DFT results

Compound & Symmetry & Case & Functional & Mean surface energy [J/m²] & Mean tensile surface stress averaged over directions [N/m] \\
\hline
GaTi3N2 & P6_3/mmc & (10-11) surface plane, terminated by Ga (out of GaN), with Ti, Ti, N (out of GaN), Ti, N, GaN and Ti beneath and, on the other side, Ti-terminated, with N, Ga (out of GaN), Ti, Ti, Ti, N (out of GaN) and N beneath & DFT (r2SCAN) & 1.89 & 2.5 \\
Ti3TaN4 & Pm-3m & (210) surface plane, Ti2N2-terminated, with TiTaN2 beneath and, on the other side, TiTaN2-terminated, with Ti2N2 beneath & DFT (r2SCAN) & 2.23 & 1.8 \\